Computed values

monoclinic Li$_2$TaNbO$_6$ (No. 5)
functional: MS2
remark: doubtful
electron effective mass m*: 4.44 m₀

tetragonal Pb$_2$ZrTiO$_6$ (No. 99), (001) in-plane biaxial strain of +2.4%
functional: DFT-PBEsol
remark: doubtful
electron effective mass m*: 0.86 m₀